compound, space group, system, theory, remark, result
gas-phase protolysis Ti(CH3)2Cp2 + HCOOH → Ti(HCOO)(CH3)2Cp + CpH, -, -, r2SCAN-D4//ωB97X-D3(BJ), "the same calculation in ωB97M-V missed its lab check on activation energies; part of the path wasn't followed, so the barrier may be higher", enthalpy of the singlet transition state relative to the separated reactants at 298 K 67.8 kJ mol⁻¹
"Si-rich hydrogenated amorphous silicon nitride (a-SiN:H, 13 at.% H, Si₅₂N₅₆H₁₆ supercell)", -, "reaction Si-N + HBr → Si-Br + H-N of one molecule with one Si-N bond, one bond picked for low ETS, r = 1.78 Å, attacked Si coordination: 3 N + 1 Si, leaving N coordination: 3 Si at 103°/113° to the bond", PBE0-D3(BJ) on r2SCAN+rVV10 geometries, "barely checked against measurements; the glass is a bond-switching model; probably about 0.2 eV too low, to judge by coupled cluster on molecules; the attacked bond doesn't fully break", E(TS) − E(free molecule) − E(empty glass) -0.41 eV
"aqueous ScF₂(H₂O)-NHSc(OH)₂(H₂O) + F⁻ reaction (Sc–N cleavage, ScN cluster model)", -, "3 additional explicit H₂O, etchant at 1 mol L⁻¹, path starting with binding of the new group at the metal center", r2SCAN-D4/SMD//B3LYP-D4, "this method missed its lab check; the metal has fewer neighbors than in many solids, so may react far more easily than its film; the metal may hold too few waters; ωB97M-V's barriers on metals are below measured ones; forms with a further bridge, which can be much lower, were left out", "ΔG‡(25 °C, largest rise from reactants or any earlier minimum) 45.8 kJ mol⁻¹; decadic logarithm of the Eyring–Polanyi rate per bond in s⁻¹ at 25 °C with etchant at 1 mol dm⁻³ 4.8"
Mo at the Σ5 (001) twist grain boundary in fcc Rh, -, "substituting for Rh, 2.77 solute atoms per nm²", LAK + Landauer transport, the same calculation in r2SCAN missed its lab check on pure metals' clean boundaries; the solute changed the boundary's structure; may not be converged, ΔRA relative to the clean boundary 0.085 fΩ m²; resistance-area product 0.460 fΩ m²; mean electron reflection probability 52.4 %; Landauer–Büttiker conductance per unit area 1.140 ×10¹⁵ S/m²
bixbyite In₂O₃, "Ia-3, #206", "substitutional zinc on the indium site (Zn_In), indium site with C2 site symmetry, charge +3, 2 unpaired electrons", r2SCAN + T-matrix, "not checked against measurements; the defect's scattering is probably a little low; a charged defect's resonance can depend on the cell's size; leaves out scattering by the defect's spin or reorientation; rough, as an atom is too loosely held to be harmonic; sensitive to a small gap between the defect's levels", "minimum resonant phonon-scattering frequency, sharp or broad, from the phase shifts δ(ω) 0.87 THz"
amorphous In-Ga-O with In:Ga = 1:2, -, "Ga atom (bonded to 4 O; 3.38 Å from the defect) at an O vacancy holding one H (charge +1; as H on metal; the missing O was bonded to 1 In and 3 Ga; nearest metals Ga at 1.9 Å, Ga at 1.9 Å, Ga at 2.2 Å, In at 2.3 Å and Ga at 3.4 Å)", r2SCAN meta-GGA, "not checked against measurements; a learned potential made the glass; without the cell's charged background, about 0.2 eV higher per unit of positive charge; with the core hole its sign may differ", "initial-state Ga 1s core-level binding energy shift relative to the Ga average in the defect-free film 0.70 eV; Ga 1s binding energy shift in the initial-state approximation, relative to the same atom without the defect 0.41 eV"
(111)-oriented BaF₂ surface, -, "ligand transfer F* + AlCl(CH3)2 → CH3* + AlFCl(CH3), which hands CH3 to a top Ba atom (originally bonded to 7 F), lateral cell area of 1.48 nm²", r2SCAN+rVV10, -, equilibrium length of the newly formed C-Ba bond in the optimized product structure 3.01 Å
Ni(iPr-dad)2 adsorbed on Ni/Si-terminated NiSi(111) precovered with 1.3 N(CH3)2 per nm², -, "1.54 nm² cell, iPr-dad: 1,4-diisopropyl-1,4-diazabutadiene", optB88-vdW//rev-vdW-DF2, the same calculation in rev-vdW-DF2 missed its lab check on clean surfaces, "adsorption energy, with more negative values meaning stronger binding -1.97 eV; ΔΔE_ads vs. clean surface (positive = weaker binding) 0.08 eV"
gas-phase dissociative ionization e⁻ + Se(NEt2)(OH) → Se(NEt2) + OH⁺ + 2 e⁻, -, -, CCSD(T)//ωB97X-D3(BJ), not checked against measurements, 0 K thermochemical limit for the reaction 15.54 eV
2H-AlN, -, "magnesium-hydrogen pair (Mg_Al–Hᵢ), total magnetic moment 0 μB for q = 0 and 1 μB for q = -1, metastable configuration at q = -1", DD-r2SCAN, one charge is never the lowest (negative U); such values missed their lab check, "vertical optical ionization energy, electron to the conduction band, initial charge state -1 4.96 eV; vertical transition energy for radiative hole capture, initial charge state -1 1.69 eV"
"layered hexagonal phase of ZnO with gallium on 4.17% of the cation sites and a compensating cation-vacancy concentration of 2.08% of those sites, constrained to stay flat", -, "stress-free, Zn₄₅Ga₂O₄₈ SQS supercell, one configuration", DFT-LDA, the same calculation in HSE06 missed its lab check, computed band gap (counting any defect levels) 0.94 eV
gaseous GaMe(OEt), -, name: ethoxo(methyl)gallium, binary-encounter-Bethe (BEB) theory on G0W0 levels//ωB97X-D3(BJ), not checked against measurements, total cross section for ionization by electron impact at 8 eV 0.0401 Å²; total cross section for ionization by electron impact at 10 eV 0.289 Å²; total cross section for ionization by electron impact at 12 eV 0.851 Å²; total cross section for ionization by electron impact at 15 eV 2.24 Å²; total cross section for ionization by electron impact at 20 eV 5.38 Å²; total cross section for ionization by electron impact at 30 eV 9.81 Å²
"V_Si near the interface of SiO₂ on the polar faces of 4H-SiC, model 3", -, "0.6 Å into the 4H-SiC from interface 1, the Si face, (0001), of 4H-SiC against SiO2, at a site bonded to 3 C + 1 O, Fermi level at the VBM of 4H-SiC, against Si", HSE06 hybrid DFT, one site in one model; includes a wider rearrangement of the stack; not checked against measurements, E^f (q = -2) 11.69 eV; E^f (q = -3) 14.67 eV; E^f (q = -4) 18.28 eV
wurtzite GaN, P63mc, "Sn on Ga's site next to a vacancy of N, in its lowest form at each charge", DD-r2SCAN, not checked against measurements, "defect relaxation volume for q = 0 4.1 Å^3; slope of the defect formation energy versus biaxial strain in the (001) plane (tensile positive) for charge state 0 -64 meV/%; minimum ∂E_form/∂ε over orientations, uniaxial tension along [100] with lateral relaxation, charge state 0 -70 meV/%; strain derivative of the defect formation energy for uniaxial stress along [100] (tensile strain positive), charge state 0, maximum over defect orientations 70 meV/%"
"GaN (hexagonal, P63mc) with 6.25% Hg occupancy on the Ga site (2.7×10²¹ cm⁻³)", -, "neutral dopants arranged periodically, fixed undoped r2SCAN cell, without spin-orbit interaction", r2SCAN meta-GGA, not checked against measurements; the valence band edge is ill-defined, "doping-induced energy shift of the lowest VBM sublevel, majority spin -0.285 eV; spectral wt. (lowest VB-edge sublevel, maj. spin) 27 %; doping-induced valence-band-edge shift ΔEv for the second-lowest split component (majority spin) 0.160 eV; spectral weight of the second-lowest VBM-derived level (majority spin) 62 %"
glassy Hf₂Si₂O₅N₂, -, "reaction Si-O + NH3 → Si-NH2 + H-O of one molecule with one Si-O bond, at one 1.6 Å bond picked as typical, with the attacked Si bonded to 2 O and 2 N, and the leaving O to 1 Si and 2 Hf at angles of 94° and 154° to the bond, with the molecule beside it, before it reacts", r2SCAN+rVV10, a learned potential made the glass; other bonds change too, distance between the attacked Si and the leaving O 1.60 Å; distance from the molecule-derived N to the attacked Si site 5.59 Å; distance d(N–H) between the molecule's N and the H being transferred 1.02 Å; leaving O–transferred H separation 5.98 Å
Cu, Fm-3m, "adsorbed atomic I on the (111) surface, unreconstructed, with the A step (close-packed, with a square microfacet), on the vicinal (557) surface with terraces 12.4 Å wide, one I per 7.6 Å of step, with I at the step, in an hcp hollow, bonded to 2 Cu of the step's edge and 1 Cu of the terrace", DFT (PBEsol), converged only to about 0.04 eV, work-function shift Δφ with respect to the clean surface -0.03 eV
SiH3SiH2SiH2 adsorbed on Si-terminated TaSi2(10-12) precovered with 7.9 Br per nm², -, 1.53 nm² cell, rev-vdW-DF2, "the surface itself rearranges; the layer rearranges into a higher form than its reference, and a lower one may exist; the layer has a lower arrangement that the search missed; may include a further rebuilding of the surface", net adsorbate charge (Bader partitioning of the electron density) 0.04 e; change in surface work function after adsorption -0.35 eV; highest harmonic wavenumber of the adsorbate 2177 cm⁻¹
"polar orthorhombic (Pca21) HfO2 with La on 12.5% of the cation sites and compensating vacancies on 3.12% of the O sites, with the dopants filling adjacent cation planes in turn, normal to the polar phase's a axis", -, "stress-free, Hf28La4O62 cell, uniform polarization reversal with the polar and spacer layers swapping roles", r2SCAN meta-GGA, the same calculation in r2SCAN+rVV10 missed its lab check; real films switch at far lower fields, "forward-switching intrinsic Ec, from the steepest gradient of the energy–polarization path 10.1 MV/cm; intrinsic Ec from the steepest slope of the path (backward) 7.1 MV/cm"
monoclinic Ga₂O₃, -, "substitutional selenium on the oxygen site (Se_O), charge +3, spin 1/2, on the O site with 3 Ga at a mean 1.91 Å, about C1 symmetry, nucleus: O with 1 Se at 1.78 Å and 2 Ga at 1.96 to 2.21 Å, 1.78 Å from the atom with the most spin", HSE06 hybrid DFT, this charge is never the stable one, smallest-magnitude principal value of the ¹⁷O hyperfine tensor 2.46 MHz; intermediate-magnitude principal value of the ¹⁷O hyperfine tensor 6.38 MHz; ¹⁷O A-tensor eigenvalue of largest magnitude -40.9 MHz; A_iso^core(¹⁷O) 10.7 MHz
amorphous In-Zn-O with In:Zn = 1:2, -, "In atom (with a share of the trapped electrons; neighbours O at 2.09, 2.19, 2.23 and 2.26 Å; nearest metal Zn at 2.94 Å; 1.9 Å from the defect) at an O vacancy (charge 0; the missing O was bonded to 1 In and 2 Zn; nearest metals Zn at 1.6 Å, Zn at 1.6 Å, In at 1.9 Å, Zn at 3.3 Å and Zn at 3.4 Å)", r2SCAN ΔSCF, not checked against measurements; a learned potential made the glass, In 3d core-level binding energy shift relative to the In average in the defect-free film 0.09 eV
hydroxylated (001) surface of anatase TiO₂ with 4.7 terminal OH groups per nm², -, "C atom (in C4H10AlO; bonded to H, O and 2 C) of the adsorbed product of the step O-H* + AlMe2(OiPr) → O-AlMe(OiPr)* + CH4, areal coverage of 0.78 per square nanometer", r2SCAN ΔSCF on r2SCAN+rVV10 geometries, "its lab check passed, but had no case like this; the real surface's full reconstruction is left out; the product may have lower forms", "C 1s core-level binding energy (CLBE, from the surface's pre-adsorption vacuum level, aligned to one measured peak) 291.66 eV"
gaseous MoO2Cl(NMe2), -, name: chloro(dimethylamido)dioxomolybdenum, binary-encounter-Bethe (BEB) theory on G0W0 levels//ωB97X-D3(BJ), not checked against measurements, total cross section for ionization by electron impact at 10 eV 0.00756 Å²; total cross section for ionization by electron impact at 12 eV 0.341 Å²; total cross section for ionization by electron impact at 15 eV 2.02 Å²; total cross section for ionization by electron impact at 20 eV 6.03 Å²; total cross section for ionization by electron impact at 30 eV 12.0 Å²; total cross section for ionization by electron impact at 50 eV 17.2 Å²
zircon (O₄SiZr), -, "fluorine-vacancy pair (F_O–v_Zr), charge-state-specific ground-state geometry", r2SCAN meta-GGA, not checked against measurements, "relaxation volume in charge state -3 with the Fermi level at the valence band maximum 9.3 Å^3; ΔV_rel (q = -3, EF = EC) -4.0 Å^3; slope of defect formation energy vs. (001) biaxial tensile strain, charge state -3, Fermi level at VBM -85 meV/%; dE_f/dε for uniaxial stress ∥ [100] (ε > 0 in tension, q = -3, EF = E_VBM, min. over orientations) -48 meV/%; formation energy change per unit tensile strain under [100] uniaxial stress, highest value over orientations, q = -3, EF at the valence band maximum -33 meV/%"
HfSiO4, I41/amd, "F on O's site next to a vacancy of O, charge -2, spin 1/2, about Cs symmetry, nucleus: Si with 2 O at 1.75 Å and 1 Hf at 2.51 Å, 2.51 Å from the atom with the most spin", PBEsol on HSE06 geometries, -, ∫(ρ↑ − ρ↓) dV over the atom's Voronoi cell 0.233 electrons
amorphous In-Ga-Zn-O (In:Ga:Zn = 2:3:1), -, "Ga atom (bonded to 5 O at 1.83 to 2.20 Å), defect-free, melt-quenched sample 8", r2SCAN with semicore states, "such values missed their lab check; a learned potential made the glass; the sign means little, as η is near 1", ⁷¹Ga quadrupole coupling constant (C_Q) -14.3 MHz
CHC(O)CCHO* dissociation to CC(O)CCHO* + H* at the (100) surface of iridium, -, -, harmonic transition-state theory on rev-vdW-DF2, this method missed its lab check on barriers, "lg(k_fwd/s⁻¹) at 200 °C 3.5; lg(k_fwd/s⁻¹) at 300 °C 5.2; lg(k_fwd/s⁻¹) at 400 °C 6.5; log10(k_rev/s⁻¹) at 300 °C, per site at unit coverages 6.6"
NTi, "Fm-3m, #225", substitutional iridium on the nitrogen site (Ir_N), r2SCAN meta-GGA, not checked against measurements, solution energy of Ir relative to bulk Ir and N₂ 7.84 eV
Al₃Ta, "I4/mmm, #139", "tI8 D0₂₂, stretched along [111] under uniaxial stress", r2SCAN meta-GGA, past the first instability in r2SCAN, smallest Christoffel matrix eigenvalue ρv² over all directions at 15% tensile strain 15.6 GPa; smallest Christoffel matrix eigenvalue ρv² over all directions at 17.5% tensile strain 4.9 GPa
"the aqueous conversion of [In(C5H7O2)2(H2O)2]⁺ (octahedral, singlet, ligand bound by 4 carbonyl O) to [In(C5H7O2)2(H2O)3]⁺ (pentagonal bipyramidal, singlet, ligand bound by 4 carbonyl O)", -, "balanced by liquid water; ligand, in any protonation state: acetylacetonate", ωB97M-V/SMD//B3LYP-D4 with 12 explicit outer waters and a learned potential's vibrations, not checked against measurements; unsure by about 10 kJ/mol, standard free energy change ΔG° at 25 °C 16.0 kJ mol⁻¹
"GaN:Be,Zr (4.17 and 4.17 cat%, respectively), layered hexagonal structure with the layers fixed flat", -, "stress-free, Ga₄₄Be₂Zr₂N₄₈ SQS supercell, one configuration", HSE06 on r2SCAN+rVV10 geometries, not checked against measurements, ΔE vs. wurtzite (B4) 427.6 meV per formula unit
zinc-blende GaP, F-43m, "Mn on Ga's site, net spin 4 μB at charge 0 and 5 μB at charge -1", r2SCAN meta-GGA, such energies were too low in their lab check, "vertical photoluminescence energy for electron capture at charge 0 1.47 eV; vertical optical ionization energy, electron to the conduction band, initial charge state -1 1.64 eV; vertical transition energy for radiative hole capture, initial charge state -1 0.21 eV; E_abs for hole photoemission to the valence band from q = 0 (vertical) 0.38 eV"